r²SCAN+rVV10 predicts that C12H20N14Ni (space group P-1, #2) has an avg. Bader charge (Ni) of 1.25 e, an avg. Bader charge (C) of 0.63 e, an avg. Bader charge (N) of -0.83 e and an avg. Bader charge (H) of 0.14 e. DFT (r2SCAN) predicts that ZnSiF6 (space group R-3, #148) has a K/μ of 1.00, a speed of sound (longitudinal) of 4.84 km/s, a transverse speed of sound of 3.17 km/s, a Debye velocity of 3.47 km/s, a Debye temp. of 464 K and a theoretical minimum κ_L of 1.3 W/mK. hybrid DFT (HSE06) predicts that Sr2NAt (space group R-3m, #166) has a calculated electronic band gap of 2.45 eV. r²SCAN+U gives Mn3OF8 (space group P-1) an on-site magnetic moment m_O of -0.06 μB. DFT (r2SCAN) predicts that VCo3Ni4 (space group I4/mmm) has an imaginary part of the interband dielectric function at 3 eV of 18 and an imaginary part of the interband dielectric function at 5 eV of 4.9. DFT (r2SCAN) gives Ba8Au3In2 (space group Cmmm, #65) a calculated E_g^SOC of 0.00 eV. DFT (r2SCAN) gives Pt8Cu2Au (space group C2/m, #12) a Fermi-level density of states g(E_F) in the presence of SOC of 0.92 per eV per atom. r²SCAN+U+rVV10 predicts that Cu3(SeO3)2I2 (space group C2/m, #12) has a highest spin moment in any atom-centred sphere of 0.63 μB. DFT (r2SCAN) gives ordered Fe3Ga0.5Al0.5 (space group P4/mmm, #123) (remark: metallic, and in good metals electrons carry most of the heat) a K/μ of 3.29, a speed of sound (longitudinal) of 5.72 km/s, a transverse speed of sound of 2.66 km/s, a Debye velocity of 2.99 km/s, a Debye temp. of 389 K and a theoretical minimum κ_L of 1.2 W/mK. DFT (r2SCAN) predicts that TiMo2Ge6 (space group C222) has a real part of the dielectric function at 633 nm of 14 and a dielectric loss factor ε″ at 633 nm wavelength of 30. DFT (r2SCAN) gives TiMnRuSn (space group I-4m2) a closest Mn–Sn contact distance of 2.74 Å, a closest Ti–Mn contact distance of 2.74 Å and a closest Ti–Ru contact distance of 2.74 Å. r²SCAN+rVV10 gives NaCSO3Cl3·H2O (space group P2_1/c, #14) an electron mass parallel to the c-axis of 3.4 mₑ, a m_e* along b of 5.2 mₑ and an electron effective mass m* parallel to the reciprocal axis a* of 38 mₑ. DFT (r2SCAN) gives Ca6Ir5Al7 (space group P6_3/mcm, #193) a closest Ir–Al contact distance of 2.61 Å and a closest Ca–Ir contact distance of 3.00 Å. DFT (r2SCAN) predicts that Ti2MoCu (space group P4/mmm, #123) has a shear modulus of 40.1 GPa, a Young's modulus of elasticity of 111 GPa, a Poisson's ratio (μ) of 0.38, a density of 7.03 g/cm3, a bulk modulus B of 151 GPa and an A_U of 0.64. DFT (r2SCAN) predicts that Ca12Ag6In (space group Im-3) has a compression modulus of 29 GPa. r²SCAN+U gives TiNbO4 (space group I4_1md, #109) a mean combined spin moment of each Ti atom and the polarization it induces of 1 μB.